First-principles data

HfTiB4 in P6/mmm / DFT-r2SCAN / V/N: 9.2 Å³/atom